DFT results

Q: What does DFT (LDA) give for a bilayer of α-In2Se3-type Ga2Se3 (fourfold side down) in AbBcA BcCaB stacking (sites lettered from the bottom, anions in capitals) (remark: not checked against measurements; rough, as the gap is nearly or fully closed)?
A: The spacing of the atomic planes bounding the van der Waals gap is 2.985 Å, the electrostatic potential difference (vacuum above minus vacuum below) is -2157.4 mV, the wavenumber of the rigid-layer shear mode is 14.8 cm-1 and the wavenumber of the rigid-layer breathing mode is 22.6 cm-1.

Q: What does DFT (LDA) give for an antiparallel bilayer of GaS on H-MoTe2 in AbA BaaB stacking (sites lettered from the bottom, anions in capitals, strained to a common lattice) (remark: not checked against measurements)?
A: The spacing of the atomic planes bounding the van der Waals gap is 3.203 Å, the electrostatic potential difference (vacuum above minus vacuum below) is -0.1 mV, the wavenumber of the rigid-layer shear mode is 17.3 cm-1 and the wavenumber of the rigid-layer breathing mode is 28.9 cm-1.

Task: estimate the DFT (LDA) result for 2L HfSe2 with antiparallel AbC-AcB stacking order (sites lettered from the bottom, anions in capitals) (remark: not checked against measurements).
Answer: spacing of the atomic planes bounding the van der Waals gap 2.976 Å, electrostatic potential difference (vacuum above minus vacuum below) 110.8 mV, wavenumber of the rigid-layer shear mode 11.8 cm-1, wavenumber of the rigid-layer breathing mode 28.9 cm-1 and change in average atomic-site electrostatic potential from the bottom layer to the top layer 92.6 mV

Q: What does rev-vdW-DF2 give for an antiparallel bilayer of GaSe in AbbA BaaB stacking (sites lettered from the bottom, anions in capitals) (remark: not checked against measurements; sensitive to the choice of valence shells)?
A: The spacing of the atomic planes bounding the van der Waals gap is 3.246 Å.